First-principles data

SrPd2As3P (space group Imm2)
functional: PBEsol
calculated band gap: 0.00 eV

beryllium diphosphide (space group C2/c)
functional: HSE06
calculated widest band gap in the vicinity of the Fermi level: 1.539 eV
calculated E_gap (HOMO-LUMO): 1.539 eV

Mo9Pt2Ag (space group P2/m), neutral Pt-on-Mo antisite (site 1 of 4), 24-atom cell
functional: r2SCAN
DOS within ~0.4 eV of EF: 0.731 states/eV per atom

CaY2ZrAs4 (space group P2/m), La replacing Ca (La_Ca), substitution level 1/4
functional: BEEF-vdW
DOS within ~0.4 eV of EF: 0.177 states/eV per atom

MgCu2O3 (space group Pmmn), F replacing O (F_O) (5-fold site), x_F = 8.33%
functional: LDA
DOS within ~0.4 eV of EF: 0.385 states/eV per atom

CuHg2InSe4 (space group Cm), (010)-oriented surface, slab thickness = 10.5 Å
functional: PBEsol
calculated Eg (direct): 0.375 eV

lithium hexafluorostannate (space group P42/mnm), neutral Li on the Sn site (Li_Sn), 36 atoms per supercell
functional: r2SCAN
total spin magnetic moment of the cell: 2.999 μB
maximum site-projected spin moment: 0.495 μB

Hf3AlN (space group Cmcm)
functional: r²SCAN+D3(BJ)-ATM
DOS within ~0.4 eV of EF: 0.457 states/eV per atom

MgHf2Ir3 (space group P4/mmm), (101)-oriented surface, slab thickness = 12.0 Å
functional: r²SCAN+SOC
remark: doubtful: it includes the strain energy of another functional's geometry
surface energy per unit area: 2.43 J m⁻²

cadmium iodide (space group P-3m1), isolated sheet, 1L
functional: rVV10
hole conductivity effective mass (directional harmonic mean): 2.415 m_0

Ba3Sr2Pd (space group Immm)
functional: LDA
remark: doubtful: it includes the strain energy of another functional's geometry
formation energy: -0.14 eV atom⁻¹

Mg2CdZn3S6 (space group Cm)
functional: HSE06
calculated widest band gap in the vicinity of the Fermi level: 3.200 eV
calculated E_gap (HOMO-LUMO): 3.200 eV